We ran GGA-PBEsol on Cu3In2GaO6 (C2/m) and found that its B$_{0}$ is 145 GPa.

We ran GGA-PBEsol on Ca$_{2}$TeCl$_{2}$ (P$\bar{3}$m1) and found that its B$_{0}$ is 39 GPa.

We ran PET-OMat-S (machine-learned potential) on Al$_{2}$PAs (R$\bar{3}$m) and found that its B$_{0}$ is 89 GPa.

We ran PET-OMat-S (machine-learned potential) on NaCuSe (P6$_{3}$/mmc) and found that its B$_{0}$ is 38 GPa.